DFT results

NH₂/NH-terminated amorphous Si₃N₄ (4.3 NH₂/nm², 4.3 NH/nm²), Mo(C6H6)2 adsorbed on a full inhibitor layer of acetic acid (bound by AcOH + NH2* → C2H3O2* + NH3; 4.3 per nm²), less one molecule per cell,, surface cell area 1.16 nm² by rev-vdW-DF2//r2SCAN+rVV10 (remark: not checked against measurements; a structure isn't fully relaxed; one patch of a glass that a learned potential made; the slab has a lower form) → energy of molecular adsorption, with negative values meaning bound -0.73 eV
Y on Mo's site in free-standing monolayer 2H-MoTe2 by HSE06 hybrid DFT (remark: the spin is unsure; may be a broken-symmetry spin state; such sites, shapes and spins missed their lab check) → M_tot (spin only, q = -1) 2 Bohr magnetons
low-density amorphous structure of InGaZnO₄ at 5.24 grams per cubic centimetre, O atom (bonded to 1 In and 2 Zn; to 1 In and 3 Zn without the defect; 3.81 Å from the defect) at interstitial H (charge -1; as H on metal; nearest metals In at 1.9 Å, In at 2.1 Å, Ga at 3.1 Å, Zn at 3.3 Å and Zn at 3.5 Å) by r2SCAN meta-GGA (remark: not checked against measurements; a learned potential made the glass; usually not the lowest form at this charge; without the cell's charged background, about 0.2 eV higher per unit of positive charge; with the core hole its sign may differ) → initial-state ΔBE(O 1s) vs. the O mean in the defect-free film -0.24 eV, O 1s BE shift (initial state only, same atom, defective minus pristine) -0.14 eV
first transition state in the aqueous cleavage of the Si-N bond of Si(NH2)(OH)2-N(SiH3)2 (a cluster model of silicon nitride) by F⁻, 3 further explicit waters, etchant at 1 mol/L, associative path; at this point: Si-F forms by B3LYP-D4/C-PCM → Si–N(leaving group) distance 1.738 Å, imaginary frequency magnitude 106 cm⁻¹, length of the forming Si–F bond 2.349 Å, ∠(forming bond, bond to LG) 81 deg
bixbyite In2O3 (space group Ia-3), Au on In's site, charge +2, on the In site with 6 O at 2.18 Å, atom: O with 1 Au at 2.03 Å and 3 In at 2.23 to 2.29 Å, 2.0 Å from the defect by PBEsol ΔSCF on r2SCAN geometries (remark: such values missed their lab check) → O 1s core-level shift relative to the perfect crystal 1.30 eV
AlClI₃* → AlI₃* + Cl* on Al/Rh-terminated RhAl(110) by RPBE//rev-vdW-DF2 (remark: only an estimate, as no saddle converged; further bonds break past the saddle) → E_a from the adsorbed reactant 0.94 eV
pristine CoSi₂(111) terminated by a complete Si–Co–Si triple layer, Cl atom (bonded to Al, and to Si of the surface) of intact adsorbed AlMe2Cl, adsorbed at a surface density of 0.91 × 10¹⁴ per cm² by r2SCAN+rVV10 (remark: at best metastable, as a reacted form is lower) → Cl-Al bond distance 2.44 Å, adsorbate–surface Cl–Si bond length 2.21 Å, height above the topmost non-hydrogen atom of the adsorbate-free surface 2.2 Å
clean c-TaN(100) substrate, distorted, after OH adsorption, intact molecule, surface coverage 0.65 nm^-2 by r2SCAN+rVV10 (remark: the thin slab distorts; the surface is metastable, as it has a lower form) → surface preparation energy (distortion to the adsorption geometry) 0.45 eV, adsorbate deformation energy 0.01 eV, ΔE_int of the deformed adsorbate and slab -5.09 eV, nonlocal dispersion contribution to the adsorption energy -0.09 eV, zero-point energy change upon adsorption (ΔZPE) 0.12 eV, highest harmonic vibrational frequency of the adsorbate 3817 cm⁻¹
a Si dangling bond (backed by two Si and one O) with Sb in place of the Si near the interface of HfO2 on Si(001), 0.5 Å into the Si from interface 1, the upper (001) face of Si against HfO2 by TASK (remark: one site in one model; the same calculation in HSE06 missed its lab check) → defect level (0/-2) above E_V of silicon 0.95 eV
α-quartz SiO2(10-10) with 7.6 vicinal silanols per nm², band of the O-H stretch of hydrogen-bonded OH bonded to Si (5 modes per cell), 1.3 nm² cell by r2SCAN+rVV10 (remark: such values missed their lab check in r2SCAN+rVV10) → intensity-weighted centroid of the harmonic frequencies 3394 cm⁻¹, harmonic vibrational frequency upon H-to-D isotopic substitution 2476 cm⁻¹
surface reaction CH₃CH_ads → CH₃_ads + CH_ads on Al₃Ta(110), Al termination by RPBE//rev-vdW-DF2 (remark: not checked against measurements) → ΔE of reaction with adsorbates at infinite separation 0.28 eV
CH_ad → C_ad + H_ad on Al/Ir-terminated IrAl(110) by optB88-vdW//rev-vdW-DF2 (remark: the same calculation in rev-vdW-DF2 missed its lab check; the surface itself rearranges) → E_a from the adsorbed reactant 1.23 eV
cubic Sc₂O₃, aluminum-on-scandium substitution (Al_Sc), lowest-energy configuration for each charge state by HSE06 hybrid DFT (remark: not checked against measurements) → V_rel (q = 0) -8.3 Å³, dE_f/dε for biaxial strain in the (001) plane, tension positive, q = 0 106 meV/%, strain derivative of the defect formation energy for uniaxial stress along [110] (tensile strain positive), charge state 0, minimum over defect orientations 33 meV/%, highest slope of formation energy vs. tensile strain among defect orientations, uniaxial stress along [110], charge 0 48 meV/%
gas-phase dissociative ionization e⁻ + AlMe2(Me-amd) → AlMe(Me-amd) + CH3⁺ + 2 e⁻, Me-amd: N,N'-dimethylacetamidinato by r2SCAN-D4//ωB97X-D3(BJ) (remark: not checked against measurements) → thermodynamic threshold energy at 0 K 13.50 eV
TiSi₂ (space group Fddd), random substitution of silicon by carbon, concentration 9% on the silicon sublattice, 6.2 per 100 sites overall by DFT (PBEsol) → shortest C–C distance 2.78 Å, minimum C–Ti nearest-neighbor distance 2.07 Å, minimum C–Si nearest-neighbor distance 1.87 Å, shortest Ti–Ti distance 2.70 Å, minimum Ti–Si nearest-neighbor distance 2.40 Å, shortest Si–Si distance 2.38 Å
AlClI* → AlI* + Cl* on Al/Sc-terminated Al₃Sc(111) by rev-vdW-DF2 (remark: this method puts whole depositions too far uphill) → ΔE of reaction with adsorbates at infinite separation -0.06 eV
the gas-phase dissociative ionization e⁻ + SiMe2(CF3) → SiMe2 + CF3⁺ + 2 e⁻ by ωB97M-V//ωB97X-D3(BJ) (remark: not checked against measurements) → thermodynamic threshold energy at 0 K 11.55 eV
an isolated pair of neutral Fe and Nb atoms, lowest electronic state found, relative to the separate atoms by scalar-relativistic MP2 (remark: not checked against measurements) → E_int at R = 0.3 Å 7081.4 eV, E_int at R = 0.35 Å 4715.0 eV, E_int at R = 0.4 Å 3283.0 eV, E_int at R = 0.45 Å 2350.9 eV, E_int at R = 0.5 Å 1715.8 eV, E_int at R = 0.6 Å 964.4 eV
amorphous phase of HfAl₂O₅, reaction Hf-O + H2O → Hf-OH + H-O of one molecule with one Hf-O bond, at one 2.07 Å bond picked for a low transition state, with the attacked Hf bonded to 7 O, and the leaving O to 2 Al and 1 Hf at angles of 103° and 104° to the bond, in the product by r2SCAN+rVV10 (remark: a learned potential made the glass; other bonds change too; the attacked bond doesn't fully break) → partial charge of the attacked hafnium from Bader analysis 2.63 e, partial charge (Bader) on the leaving O -1.44 e, Bader charge on the O atom of the molecule -1.27 e, atoms-in-molecules (AIM) net charge of the transferred hydrogen 0.66 e
tetragonal TiPbO₃ (space group P4mm), arsenic-on-oxygen substitution (As_O), site 1b, first coordination shell 1 × Ti, average site–Ti distance 1.76 Å by r2SCAN with HSE06 band edges (remark: a further charge may be stable; this method missed its lab check) → highest stable charge q 5 e, lowest thermodynamically stable charge state -1 e
N2 adsorbed on Ru(10-15) by optB88-vdW//rev-vdW-DF2 (remark: the same calculation in rev-vdW-DF2 missed its lab check) → surface binding energy of the adsorbate, E_b (negative if bound) -0.90 eV, formation energy ΔE_f with respect to gaseous NH₃ and H₂ 0.65 eV
splitting of surface-bound SiClF₂ into surface-bound SiClF and one fluorine adatom on the molybdenum/silicon-terminated (110) face of tetragonal MoSi₂ by r2SCAN+rVV10//rev-vdW-DF2 (remark: not checked against measurements) → ΔE of reaction with adsorbates at infinite separation 0.83 eV
bare tungsten(110), reaction Ru(tmm)(CO)3 → Ru(tmm)(CO)2* + CO* (Ru(tmm)(CO)3 = tricarbonyl(trimethylenemethane)ruthenium) at a full inhibitor layer of butanethiol (bound by BuSH → C4H9* + S* + ½ H2; 2.7 per nm²), supercell area 1.48 nm², p_gas = 10 Pa by transition-state theory on rev-vdW-DF2//r2SCAN+rVV10 (remark: not checked against measurements; the inhibitors move aside, over an unknown barrier; with estimated vibrations) → Arrhenius activation energy at 250 °C, relative to the adsorbed state 0.52 eV, log k (base 10, k in s⁻¹) for the surface reaction from the adsorbed state at 250 °C 5.4, log10 of the rate constant of the reverse reaction in s⁻¹ at 250 °C 3.6, base-10 logarithm of the per-site forward rate in s⁻¹ at 250 °C, assuming no reverse reaction -4.2
one Cu atom on free-standing monolayer 1H-NbS2 with one S vacancy in the upper face, at the transition state for passing through by rev-vdW-DF2 → out-of-plane position relative to the sheet centre plane -0.41 Å, atoms-in-molecules (AIM) charge on Cu 0.22 e, Hirshfeld magnetic moment of Cu 0.00 Bohr magnetons, total magnetisation 0 Bohr magnetons, minimum Cu–S separation 2.12 Å, minimum Cu–Nb separation 2.56 Å